Simulation summary

TASK on r2SCAN geometries predicts that Sn-doped AlSb (F-43m, 6.25% of Al sites substituted, 1.1×10²¹ cm⁻³) (neutral dopants in a periodic supercell, lattice constants fixed at the undoped r2SCAN+rVV10 values, without SOC) (remark: not checked against measurements; one dopant per cell can't show mixed charge states) has a host-band free-carrier count per dopant of 0.00.

r2SCAN on r2SCAN+rVV10 geometries predicts that 2H-WSe2 (P63/mmc) with O on 1% of the Se sites (3.2×10²⁰ cm⁻³) (bulk layered crystal, periodic array of neutral dopants, at the undoped r2SCAN+rVV10 lattice, no spin-orbit coupling) (remark: not checked against measurements) has a host-band free-carrier count per dopant of 0.00.

r2SCAN on r2SCAN+rVV10 geometries predicts that 2H-MoTe2 (P63/mmc) with Os on 4.17% of the Mo sites (5.4×10²⁰ cm⁻³) (bulk layered crystal, periodic array of neutral dopants, at the undoped r2SCAN+rVV10 lattice, site symmetry mm2, no spin-orbit coupling) (remark: not checked against measurements; one dopant per cell can't show mixed charge states) has a host-band free-carrier count per dopant of 0.00.

DFT (r2SCAN) gives O-doped AlAs (F-43m, 6.25% of As sites substituted, 1.4×10²¹ cm⁻³) (neutral dopants in a periodic supercell, lattice constants fixed at the undoped r2SCAN values, 3m site symmetry, without SOC) (remark: not checked against measurements; one dopant per cell can't show mixed charge states) a host-band free-carrier count per dopant of 0.00.

TASK on r2SCAN geometries predicts that B-doped InP (F-43m, 6.25% of In sites substituted, 1.2×10²¹ cm⁻³) (neutral dopants in a periodic supercell, lattice constants fixed at the undoped r2SCAN+rVV10 values, without SOC) (remark: not checked against measurements) has a host-band free-carrier count per dopant of 0.00.